Simulation summary

## Sn6MgZnO8, sheet, +4% biaxial strain in its plane
DFT (PBEsol) results
remark: doubtful
minimum first-shell distance around O: 2.020 Å
maximum distance from O to its first-shell neighbors: 2.288 Å

## MgCd2Zn3O6 in Cm
r2SCAN meta-GGA results
minimum first-shell distance around O: 1.963 Å
maximum distance from O to its first-shell neighbors: 2.214 Å

## MoWO6 in P4mm, -1.5% uniaxial strain along [100]
DFT (PBEsol) results
remark: doubtful
minimum first-shell distance around O: 1.699 Å

## tetragonal TiBaO₃ in No. 99, uniaxial strain ε = +1% along [100]
r2SCAN meta-GGA results
remark: doubtful
minimum first-shell distance around O: 1.824 Å

## PbAs₂Sb₂O₉ in No. 139
DFT (PBE) results
remark: doubtful
minimum first-shell distance around O: 1.733 Å

## monoclinic ZrO₂ in No. 14
DFT (PBE) results
minimum first-shell distance around O: 2.052 Å
maximum distance from O to its first-shell neighbors: 2.293 Å

## WO₃ in No. 63
DFT (PBE) results
remark: doubtful
minimum first-shell distance around O: 1.779 Å

## Ba2CaB2O6 in C2/m
DFT (PBEsol) results
minimum first-shell distance around O: 1.386 Å
maximum distance from O to its first-shell neighbors: 1.393 Å

## Sn₂CdMgO₆ in No. 8
DFT (PBE) results
minimum first-shell distance around O: 1.995 Å
maximum distance from O to its first-shell neighbors: 2.256 Å

## RuTiO₄ in No. 14
DFT (PBE) results
minimum first-shell distance around O: 1.986 Å
maximum distance from O to its first-shell neighbors: 2.059 Å

## SnGeSi2O8 in Pm
DFT (PBE) results
minimum first-shell distance around O: 1.806 Å
maximum distance from O to its first-shell neighbors: 2.111 Å

## Sn₂GeSiO₈ in No. 6
DFT (PBEsol) results
minimum first-shell distance around O: 1.759 Å
maximum distance from O to its first-shell neighbors: 2.278 Å

## Sn5Ge3O8 in Cm
rev-vdW-DF2 results
minimum first-shell distance around O: 1.935 Å
maximum distance from O to its first-shell neighbors: 2.422 Å

## ordered Hf₀.₂₅Ti₀.₇₅O₂ in No. 8
DFT (PBEsol) results
minimum first-shell distance around O: 1.741 Å
maximum distance from O to its first-shell neighbors: 2.298 Å

## HfAl₆SrO₁₂ in No. 5
DFT (PBE) results
minimum first-shell distance around O: 1.704 Å
maximum distance from O to its first-shell neighbors: 1.845 Å

## NbYO₄ in No. 4
DFT (PBEsol) results
minimum first-shell distance around O: 1.922 Å
maximum distance from O to its first-shell neighbors: 2.390 Å

## Cd2Mn3O8 in C2/m
DFT-LDA results
minimum first-shell distance around O: 1.828 Å
maximum distance from O to its first-shell neighbors: 1.956 Å

## NbTaAl₂O₈ in No. 8
DFT (PBEsol) results
minimum first-shell distance around O: 1.778 Å
maximum distance from O to its first-shell neighbors: 2.000 Å

## ZrOHCl in No. 25, under biaxial strain of +1.6% in the (001) plane
DFT (PBE) results
remark: doubtful
minimum first-shell distance around O: 0.989 Å
maximum distance from O to its first-shell neighbors: 0.989 Å

## Cr₃WO₈ in No. 6
DFT (PBE) results
minimum first-shell distance around O: 1.846 Å
maximum distance from O to its first-shell neighbors: 2.100 Å

## MnC₂O₆ in No. 14
r2SCAN+D3(BJ) results
minimum first-shell distance around O: 1.267 Å
maximum distance from O to its first-shell neighbors: 1.299 Å

## WHfLi₂O₆ in No. 5
DFT (PBE) results
minimum first-shell distance around O: 1.920 Å
maximum distance from O to its first-shell neighbors: 2.163 Å

## NbScBa₂O₆ in No. 25
DFT (PBEsol) results
remark: doubtful
minimum first-shell distance around O: 1.881 Å

## SnSi₂O₆ in No. 15
DFT (PBEsol) results
minimum first-shell distance around O: 1.608 Å
maximum distance from O to its first-shell neighbors: 1.681 Å